Relaxed structures from a DFT study of interstitial B in InAl7N8 (Cm)

They can include metastable forms and reference structures, such as a clean host or a free molecule. Learned potentials proposed many of the starting structures, and made any amorphous part.

A periodic cell (Al28BIn4N32, charge -1, atomic moments summing to 1.1 μB), relaxed in r2SCAN with forces of up to 0.12 eV/Å left:
65
Lattice="-5.0701 6.3149 5.4776 5.0701 6.3149 -5.4776 -5.1002 6.3149 -5.4806" pbc="T T T"
Al 0.013 10.991 -8.14
N -0.703 9.424 -7.391
Al -2.596 9.424 -7.262
Al -2.51 12.606 -7.34
N -0.598 12.604 -7.302
Al -2.602 15.791 -7.29
N -3.06 6.309 -5.465
N 1.24 7.118 -5.476
N -3.222 9.47 -5.474
N 2.196 9.589 -5.478
In -5.023 12.618 -5.492
N -2.925 12.615 -5.492
N -3.148 15.768 -5.466
Al -0.437 6.418 -5.417
In 0.084 9.345 -5.446
Al -0.025 12.612 -5.449
Al -5.072 15.73 -5.439
Al -2.514 10.999 -4.585
Al -2.497 14.214 -4.576
Al -2.74 7.918 -4.478
Al 2.566 8.022 -4.478
N -5.727 10.968 -4.463
N -0.641 11.114 -4.508
N -5.717 14.272 -4.453
N -5.7 8.058 -4.43
N -5.614 17.145 -4.402
N -0.929 7.881 -4.345
N -3.173 10.987 -2.796
Al 0.018 11.021 -2.768
N -3.144 14.215 -2.784
N -3.167 4.708 -2.68
Al -0.011 4.749 -2.735
N 1.913 4.684 -2.668
Al -5.11 7.905 -2.678
Al -0.045 7.872 -2.724
N 1.897 7.894 -2.685
Al -5.102 11.037 -2.719
Al -5.077 14.177 -2.695
N -3.234 7.898 -2.638
N -0.595 12.619 -2.084
Al -2.478 12.589 -2.041
N -0.702 6.301 -1.943
N -5.79 9.48 -1.936
Al -2.477 3.142 -1.827
N -0.568 3.143 -1.841
Al -2.597 6.305 -1.804
Al -2.485 9.464 -1.812
N -0.566 9.47 -1.795
Al -7.678 12.608 -1.835
N -5.778 12.6 -1.846
Al -0.039 3.186 0.021
N -3.145 6.307 0.039
N -2.915 9.358 0.021
In -5.01 9.555 0.003
B -2.873 12.419 -0.025
In -0.213 12.595 -0.01
Al -2.493 4.782 0.96
N -5.696 7.81 0.963
Al -2.494 7.828 0.964
Al -7.702 11.037 0.97
N -5.819 11.173 1.032
Al -2.386 10.828 1.064
N -3.162 4.72 2.748
Al -5.042 7.895 2.705
N -3.15 7.874 2.753

A periodic cell (Al28BIn4N32, charge -2, atomic moments summing to 0.5 μB), relaxed in r2SCAN with forces of up to 0.19 eV/Å left:
65
Lattice="-5.0701 6.3149 5.4776 5.0701 6.3149 -5.4776 -5.1002 6.3149 -5.4806" pbc="T T T"
Al -0.044 11.046 -8.181
N -0.706 9.478 -7.376
Al -2.602 15.709 -7.415
Al -2.511 12.648 -7.258
N -0.59 12.644 -7.257
Al -2.602 9.475 -7.247
N -3.527 14.826 -5.934
N 1.917 6.33 -5.488
N 2.178 9.478 -5.496
Al 0.001 6.4 -5.409
N -2.89 6.452 -5.422
Al -5.103 9.467 -5.425
N -3.159 9.462 -5.411
In 0.079 9.484 -5.445
N -2.909 12.436 -5.418
Al -0.03 12.615 -5.412
In -4.998 12.735 -5.408
B -3.137 16.122 -5.35
In -4.983 18.782 -5.444
Al 2.617 7.859 -4.604
N -5.682 7.949 -4.501
Al -2.512 7.963 -4.465
N -5.726 10.964 -4.467
Al -2.503 10.964 -4.464
Al -2.517 14.088 -4.528
N -0.641 7.851 -4.403
N -0.627 11.139 -4.422
N -5.857 14.346 -4.392
N -5.927 17.271 -4.37
N -0.52 5.01 -4.342
N 1.944 7.811 -2.879
Al -5.084 7.887 -2.728
N -3.178 7.925 -2.669
Al -5.098 11.036 -2.714
N -3.193 11.027 -2.686
Al -0.006 11.061 -2.673
Al -5.118 14.237 -2.702
N -3.192 14.207 -2.713
N -3.179 4.819 -2.601
Al 0.029 4.807 -2.614
N 1.902 4.751 -2.623
Al 0.033 7.92 -2.649
N -5.781 9.448 -2.006
Al -2.49 3.182 -1.875
N -0.694 6.368 -1.865
N -0.701 12.629 -1.915
N -0.571 3.174 -1.806
Al -2.568 9.488 -1.753
N -0.675 9.51 -1.804
Al -7.573 12.607 -1.774
N -5.658 12.629 -1.788
Al -2.592 12.617 -1.817
Al -2.58 6.376 -1.73
N -3.162 6.333 0.08
In -5.334 9.55 0.054
N -3.113 9.484 0.057
Al -0.099 9.507 0.065
Al -2.495 4.754 0.947
Al -2.612 7.925 1.01
Al -2.662 11.067 1.002
N -5.713 7.743 1.055
Al -7.481 11.269 1.111
N -3.157 4.744 2.74
Al -5.079 7.876 2.801
N -3.18 7.876 2.835

A periodic cell (Al28BIn4N32, atomic moments summing to 0.6 μB), relaxed in r2SCAN with forces of up to 0.27 eV/Å left:
65
Lattice="-5.0701 6.3149 5.4776 5.0701 6.3149 -5.4776 -5.1002 6.3149 -5.4806" pbc="T T T"
Al 0.029 10.999 -8.136
N -0.715 9.434 -7.406
Al -2.61 9.42 -7.258
Al -2.511 12.611 -7.322
N -0.597 12.604 -7.299
Al -2.607 15.801 -7.28
N -3.011 6.312 -5.464
N 1.379 7.06 -5.465
In 0.037 9.415 -5.451
N -3.225 9.455 -5.465
N 2.143 9.596 -5.473
In -5.05 12.609 -5.488
N -2.947 12.618 -5.487
N -3.14 15.778 -5.46
Al -0.387 6.424 -5.43
Al -0.033 12.625 -5.446
Al -5.062 15.729 -5.443
Al -2.539 11.004 -4.589
Al -2.511 14.216 -4.573
Al -2.684 7.919 -4.48
N -5.77 7.993 -4.463
N -5.75 10.943 -4.471
N -0.666 11.145 -4.486
N -5.735 14.282 -4.464
N -0.861 7.877 -4.375
Al 2.531 8.102 -4.421
N -5.59 17.156 -4.403
N -3.193 10.976 -2.808
Al 0.006 11.035 -2.752
N -3.158 14.221 -2.781
N -3.154 4.71 -2.682
N 1.916 4.691 -2.659
Al -0.009 4.751 -2.732
Al -5.119 7.894 -2.698
N -3.233 7.9 -2.664
Al -0.05 7.883 -2.712
N 1.884 7.899 -2.666
Al -5.112 11.027 -2.734
Al -5.085 14.191 -2.715
Al -2.505 12.58 -2.102
N -0.704 6.307 -1.95
N -5.798 9.47 -1.954
N -0.634 12.629 -2.031
Al -2.483 3.144 -1.824
N -0.575 3.145 -1.834
Al -2.596 6.311 -1.81
Al -2.497 9.468 -1.813
N -0.577 9.48 -1.791
Al -7.646 12.615 -1.841
N -5.742 12.607 -1.842
B -2.894 12.306 -0.071
Al -0.05 3.159 0.021
N -3.157 6.317 0.029
N -2.934 9.386 0.026
In -5.036 9.522 -0.003
In -0.085 12.575 -0.011
Al -2.515 4.796 0.958
N -5.712 7.803 0.982
Al -2.512 7.834 0.958
Al -7.662 11.037 0.975
N -5.775 11.18 1.017
Al -2.338 10.782 1.118
Al -5.053 7.896 2.72
N -3.168 4.734 2.756
N -3.156 7.869 2.756
